Simulation summary

[r²SCAN+U+rVV10] YCoTiI7 (space group C2/m): mass per unit volume = 5.07 g cm⁻³, decomposition energy ΔE_d (compound minus competing phases) = 87 meV/atom
[r²SCAN] YZn4Ge2 (space group P4/nbm): mass per unit volume = 6.70 g cm⁻³, decomposition energy ΔE_d (compound minus competing phases) = 108 meV/atom, cohesive energy of the solid = 2.79 eV/atom, density of states at the Fermi level = 0.28 per eV per atom
[r²SCAN+rVV10] Fe2AlSbS5 (space group P21): mass per unit volume = 4.94 g cm⁻³, cohesive energy of the solid = 3.99 eV/atom
[r²SCAN+rVV10] NbRuWTe6 (space group P-1): mass per unit volume = 8.03 g cm⁻³, decomposition energy ΔE_d (compound minus competing phases) = 27 meV/atom, cohesive energy of the solid = 4.43 eV/atom, density of states at the Fermi level = 0.27 per eV per atom
[r²SCAN+rVV10] Mg5SiP2 (space group R-3m): mass per unit volume = 2.20 g cm⁻³, decomposition energy ΔE_d (compound minus competing phases) = 48 meV/atom, cohesive energy of the solid = 3.16 eV/atom
[r²SCAN] MgTa2Mn (space group P4/mmm), spin-paired calculation: mass per unit volume = 10.83 g cm⁻³, cohesive energy of the solid = 5.10 eV/atom, density of states at the Fermi level = 0.774 per eV per atom
[r²SCAN+rVV10] CuHgPCl (space group C2/m): mass per unit volume = 5.81 g cm⁻³, decomposition energy ΔE_d (compound minus competing phases) = 88 meV/atom, cohesive energy of the solid = 2.79 eV/atom
[r²SCAN] CaCO3 (calcium carbonate) (space group P212121): mass per unit volume = 3.20 g cm⁻³, decomposition energy ΔE_d (compound minus competing phases) = 259 meV/atom, cohesive energy of the solid = 5.82 eV/atom [measured: CaCO3 (R-3c): cohesive energy 5.916 eV per atom; CaCO3 (calcite, R-3c): density 2.715 g/cm³]
[r²SCAN+rVV10] Ru2Ag3As5 (space group P-1): mass per unit volume = 8.56 g cm⁻³, decomposition energy ΔE_d (compound minus competing phases) = 66 meV/atom, cohesive energy of the solid = 4.03 eV/atom, density of states at the Fermi level = 0.19 per eV per atom
[r²SCAN+U] Fe11O16 (space group R-3m): mass per unit volume = 4.91 g cm⁻³, decomposition energy ΔE_d (compound minus competing phases) = 41 meV/atom, density of states at the Fermi level = 0.30 per eV per atom
[r²SCAN+rVV10] MnGaAlTe3Se (space group Pmn21): mass per unit volume = 4.94 g cm⁻³, decomposition energy ΔE_d (compound minus competing phases) = 40 meV/atom, cohesive energy of the solid = 3.49 eV/atom
[r²SCAN+rVV10] Ag2MnSe3S (space group P21): mass per unit volume = 5.89 g cm⁻³, decomposition energy ΔE_d (compound minus competing phases) = 163 meV/atom, cohesive energy of the solid = 3.22 eV/atom